We ran r2SCAN-D4//ωB97X-D3(BJ) on the gas-phase dissociative ionization e⁻ + SiEt(NMe2)2 → SiEt(NMe2) + NMe2⁺ (rearranged) + 2 e⁻ (remark: not checked against measurements) and found that its thermochemical threshold energy at 0 K is 8.27 eV.

We ran PBE0-D3(BJ)//ωB97X-D3(BJ) on the gas-phase ion-pair formation e⁻ + Mn(SiH3)(CO)5 → Mn(CO)5⁺ + SiH3⁻ + e⁻ (remark: not checked against measurements; the double hybrid and the other functionals disagree) and found that its thermochemical threshold energy at 0 K is 8.79 eV.

When the MoCl4 + Br⁺ + 2e⁻ channel in the electron ionization of gas-phase MoCl4Br is calculated with CCSD(T)//ωB97X-D3(BJ) (remark: not checked against measurements; some of this molecule's thresholds have a large triples correction), the thermochemical threshold energy at 0 K is 12.94 eV.

When the gas-phase dissociative ionization e⁻ + Sc(NMe2)2(OH) → Sc(NMe2)(OH) + NMe2⁺ (rearranged) + 2 e⁻ is calculated with ωB97M-V//ωB97X-D3(BJ) (remark: not checked against measurements), the thermochemical threshold energy at 0 K is 9.49 eV.

We ran CCSD(T)//ωB97X-D3(BJ) on the gas-phase dissociative ionization e⁻ + PCl2(OtBu) → PCl2⁺ + OtBu + 2 e⁻ (remark: not checked against measurements) and found that its thermochemical threshold energy at 0 K is 12.35 eV.

When the gas-phase dissociative ionization e⁻ + Ge(OEt)2 → Ge(OEt) + OEt⁺ (rearranged) + 2 e⁻ is calculated with CCSD(T)//ωB97X-D3(BJ) (remark: not checked against measurements), the thermochemical threshold energy at 0 K is 10.36 eV.

We ran r2SCAN-D4//ωB97X-D3(BJ) on the gas-phase ion-pair formation e⁻ + SeH(SMe) → SeH⁻ + SMe⁺ (rearranged) + e⁻ (remark: not checked against measurements) and found that its thermochemical threshold energy at 0 K is 8.18 eV.

We ran B2GP-PLYP-D3(BJ)//ωB97X-D3(BJ) on the gas-phase dissociative electron attachment e⁻ + Ru(CO)2(tBu-dad) → Ru(CO)2 + tBu-dad⁻ (tBu-dad: 1,4-di-tert-butyl-1,4-diazabutadiene) (remark: not checked against measurements; a ground state's spin is unsure) and found that its thermochemical threshold energy at 0 K is 2.66 eV.

We ran CCSD(T)//ωB97X-D3(BJ) on the gas-phase dissociative ionization e⁻ + Pt(C2H4)(CO)2 → Pt(CO)2⁺ + C2H4 + 2 e⁻ (remark: not checked against measurements) and found that its thermochemical threshold energy at 0 K is 10.10 eV.

When the gas-phase dissociative electron attachment e⁻ + GeMe3Et → GeMe3⁻ + C2H5 is calculated with CCSD(T)//ωB97X-D3(BJ) (remark: not checked against measurements), the thermochemical threshold energy at 0 K is 2.09 eV.

When the gas-phase ion-pair formation e⁻ + HfH(NMe2)2 → Hf(NMe2)2⁺ + H⁻ + e⁻ is calculated with CCSD(T)//ωB97X-D3(BJ) (remark: not checked against measurements), the thermochemical threshold energy at 0 K is 8.05 eV.

We ran PBE0-D3(BJ)//ωB97X-D3(BJ) on the gas-phase dissociative ionization e⁻ + SbMe2(OiPr) → SbMe(OiPr)⁺ + CH3 + 2 e⁻ (remark: not checked against measurements) and found that its thermochemical threshold energy at 0 K is 9.48 eV.